Calculated properties

r²SCAN+rVV10 predicts that CF₄ adsorbed on α-cristobalite SiO₂(101) with 2.4 –OSi(CH3)3 and 2.4 –OH per nm² (non-dissociative adsorption, θ = 0.61 nm⁻²) (remark: not checked against measurements; one of several forms of this termination) has an energy of adsorption, negative when adsorption is favorable of -0.31 eV.
transition-state theory on optB88-vdW//r²SCAN+rVV10 predicts that Mo(C6H6)2 adsorbed on a full inhibitor layer of acetylacetone (enol) (bound by Hacac → C5H7O2* + ½ H2; 3.3 per nm²) on clean Mo(110) surface (surface cell area 1.54 nm², p = 10 Pa) (remark: not checked against measurements; a structure isn't fully relaxed; with estimated vibrations) has a base-10 logarithm of the equilibrium fractional coverage of the intact adsorbate at 250 °C, without reactions of -6.9.
rev-vdW-DF2 predicts that the conversion of surface-bound SiI₂OC(CH₃)(CHC(CH₃)(O)) to surface-bound SiIOC(CH₃)(CHC(CH₃)(O)) plus one I adatom on the silicon-terminated (011) face of IrSi (b the shortest axis, c the longest) (remark: not checked against measurements) has a ΔE_rxn (species adsorbed separately) of -0.69 eV.
rev-vdW-DF2 gives the reaction Al(N(CH3)2)Br* → Al(N(CH3)2)* + Br* on Al-terminated γ-TiAl(110) (remark: this method missed its lab check; the top lies below the separated reactants or products) a forward barrier Ea,fwd, referenced to the adsorbed reactant of 0.74 eV.
r2SCAN predicts that an O atom (bonded to 2 Ga and 1 Zn; to 1 In, 2 Ga and 1 Zn without the defect; 2.53 Å from the defect) at interstitial H (charge -1; as a hydroxyl; nearest metals Zn at 2.4 Å, Ga at 2.5 Å, In at 2.5 Å, In at 2.8 Å and Ga at 3.2 Å) in amorphous InGaZnO4 of low density (5.53 g/cm³) (remark: such values missed their lab check; a learned potential made the glass; metals trap two of the electrons, and in HSE06 such forms are almost never as stable as charge +1; includes a lasting rearrangement of the glass) has a ¹⁷O NMR quadrupolar coupling parameter C_Q of 5.20 MHz and a η (EFG) of 0.62.
optB88-vdW//rev-vdW-DF2 gives OH(ads) on Rh(111) with an initial acetylacetonate coverage of 1.9 per nm² (1.57 nm² cell, acac: acetylacetonate) (remark: the same calculation in rev-vdW-DF2 missed its lab check on clean surfaces; the clean surface's cell may differ in width) an E_ads − E_ads(clean surface), positive if weaker of -0.16 eV.
LAK on r²SCAN geometries gives an In atom (bonded to 5 O; 3.70 Å from the defect) at an O vacancy holding two H (charge +2; as one H on metal and a hydroxyl; the missing O was bonded to 3 In and 1 Ga; nearest metals Ga at 1.8 Å, In at 2.3 Å, In at 2.3 Å, In at 2.3 Å and In at 3.5 Å) in amorphous indium gallium zinc oxide with an atomic ratio of In:Ga:Zn = 5:1:3 (remark: such values missed their lab check, which had only other elements; a learned potential made the glass) a C_Q (e²qQ/h) of ¹¹⁵In of -293 MHz.
r²SCAN+rVV10 gives O at the coincidence interface of Ru(0001) with two sheets of graphene (one solute atom per 0.82 nm², matched at 13:16 surface cells, rotated by 13.9°, graphene strained by -1% and -1%) (remark: not checked against measurements; an idealized interface, with no sites tried inside the graphene) a segregation energy at the most stable site, relative to an interstitial site in bulk Ru (negative = favorable segregation) of -2.98 eV.